First-principles data

According to GGA-PBEsol, Ge1 Si1 Te2 Ti2 [P4̄m2, #115] has an electronic density of states near the Fermi level (within about 0.4 eV) of 0.336 states/eV per atom, a frequency of the highest optical mode at Γ in the computed cell of 341.7 1/cm and a mixing enthalpy with respect to P4/nmm TiGeTe and P4/nmm TiSiTe of 7.953 meV/atom.
At the r2SCAN-L level, Co2HfSi2 [Fmmm] shows an electronic density of states near the Fermi level (within about 0.4 eV) of 0.533 states/eV per atom.